{"compound": "HCl adsorbed on the (10-12) facet of NbSi2 with Si as the terminating layer", "method": "rev-vdW-DF2", "remark": "this method missed its lab check on binding energies", "harmonic Gibbs free energy of adsorption at 10 Pa and 200 °C [eV]": 0.72, "harmonic Gibbs free energy of adsorption at 10 Pa and 300 °C [eV]": 0.91, "harmonic Gibbs free energy of adsorption at 10 Pa and 400 °C [eV]": 1.10}
{"compound": "Pd2In", "space_group": "Pnma", "system": "r2SCAN structure, axes b < a < c", "method": "r2SCAN+SOC + Boltzmann transport with a constant mean free path", "remark": "not checked against measurements", "transverse orbital magnetoresistance Δρ/ρ at Bλ = 100 T nm (averaged over three axes) [%]": 3.5, "transverse orbital magnetoresistance Δρ/ρ at Bλ = 1000 T nm (averaged over three axes) [%]": 64, "ordinary (orbital) longitudinal magnetoresistance averaged over three axes at a field–mean-free-path product of 100 T nm [%]": 1.9, "ordinary (orbital) longitudinal magnetoresistance averaged over three axes at a field–mean-free-path product of 1000 T nm [%]": 31}
{"compound": "non-crystalline InGaZnO4", "system": "O atom (neighbours Zn at 1.97 Å (which has 4 O), Zn at 1.98 Å (4 O), In at 2.09 Å (5 O), Zn at 2.27 Å (4 O); 2.37 Å from the defect) at an O vacancy (charge 0; the missing O was bonded to 1 In and 3 Zn; nearest metals Zn at 1.7 Å, Zn at 1.9 Å, In at 2.0 Å, Zn at 2.5 Å and Ga at 3.5 Å)", "method": "HSE06 on r2SCAN geometries", "remark": "such values missed their lab check; a learned potential made the glass; it may ionize in a larger cell", "C_Q(¹⁷O) [MHz]": -2.36, "η (EFG)": 0.53}
{"compound": "gaseous bis(acetylacetonato)palladium (Pd(acac)2)", "system": "Pd atom (bonded to 4 O), isolated molecule", "method": "r2SCAN ΔSCF on r2SCAN+rVV10 geometries", "remark": "its lab check passed, but lacked some of these elements; its calibration, in a metal, may not carry over; less sure for a transition metal in a compound", "Pd 3d5/2 binding energy (referenced to the vacuum level, calibrated to one measured line) [eV]": 343.31}
{"compound": "La on Al's site in a stack of amorphous Al2O3 between Mo(110) electrodes with 6.2 more O per nm²", "system": "2.4 Å from the electrode's outer plane at interface 1, at a site bonded to 5 O, 8.9×10¹³ per cm²", "method": "r²SCAN", "remark": "one site in one model", "Bader charge transfer from defect to electrode, in electrons gained by the electrode": 0.03, "nearest-neighbor distance of the La atom, to O [Å]": 2.21, "net Bader charge of the La atom [e]": 1.98}
{"compound": "the aqueous conversion of [Al(C2H5O7P2)(H2O)4] (octahedral, singlet, ligand bound by 2 phosphoryl O, protonated at alcohol O and phosphoryl O) to [Al(C2H6O7P2)(OH)(H2O)3] (octahedral, singlet, ligand bound by 2 phosphoryl O, protonated at alcohol O and phosphoryl O ×2)", "system": "balanced by liquid water; ligand, in any protonation state: 1-hydroxyethane-1,1-diphosphonate", "method": "ωB97M-V/SMD//B3LYP-D4 with no outer waters", "remark": "not checked against measurements", "standard free energy change ΔG° at 25 °C [kJ/mol]": 5.1}
{"compound": "Ru_2/hydroxylated α-Al2O3(0001) with 15.3 μ-OH per nm²", "system": "unreacted with the surface", "method": "r2SCAN+rVV10", "remark": "this method missed its lab check", "energy of the heaped or upright form less the flat-lying form [eV]": -0.33}
{"compound": "interstitial H in amorphous In-Ga-Zn oxide (In:Ga:Zn = 2:1:3)", "system": "162-atom sample no. 3", "method": "HSE06", "remark": "a learned potential made the glass; not checked against measurements; the RPA puts such levels lower in energy", "(+1/-1) CTL below the CBM (minimum-energy site for each charge, hydridic H only at -1) [eV]": -0.86, "energy separation EC − ET for the +1/-1 transition between the lowest-energy sites of the two charge states [eV]": -0.65}
{"compound": "reaction H2* + O* → OH* + H* on Mo/N-terminated β-Mo2N(001)", "method": "rev-vdW-DF2", "remark": "not checked against measurements", "energy of reaction with all species adsorbed separately [eV]": -0.01}
{"compound": "Si2N2O", "space_group": "Cmc21", "system": "Fe replacing Si, charge -1, spin 5/2, about C1 symmetry, nucleus: N with 2 Si at 1.67 to 1.68 Å and 1 Fe at 1.91 Å, 1.91 Å from the atom with the most spin", "method": "HSE06", "¹⁴N Fermi contact hyperfine constant [MHz]": 5.62, "¹⁴N anisotropic hyperfine constant b (A∥ = a + 2b) [MHz]": 0.85, "¹⁴N quadrupole coupling constant e²qQ/h [MHz]": -1.32, "quadrupole asymmetry parameter": 0.71, "atomic spin population (Voronoi partitioning) [electrons]": 0.165, "Ns↑ − Ns↓ in the atom's PAW sphere [electrons]": 0.010}
{"compound": "Al", "space_group": "Fm-3m", "system": "freestanding nanowire (growth direction [111], diameter 1.58 nm), 85 atoms per repeat", "method": "PBEsol on rescaled r2SCAN geometries", "remark": "not checked against measurements", "E − E_bulk per atom at 0 K [eV/atom]": 0.303, "surface excess energy based on nominal area at 0 K [J m-2]": 1.19}
{"compound": "Si52N56H16 model of Si-rich a-SiN:H with 13% hydrogen content", "system": "reaction Si-N + H2O → Si-OH + H-N of one molecule with one Si-N bond, lowest found in a search over such bonds", "method": "rev-vdW-DF2 on r2SCAN+rVV10 geometries", "remark": "the same calculation in r2SCAN+rVV10 missed its lab check on reaction energies; the glass is a bond-switching model; includes a lasting rearrangement of the glass", "reaction energy ΔE referenced to the isolated molecule and the bare glass, negative if favorable [eV]": -1.08}